Computed values

formula & symmetry & system & theory & volume [Å³ per atom] \\
\hline
Ni2AgS4 & P2/m & at 6 GPa & DFT-r2SCAN & 16.0 \\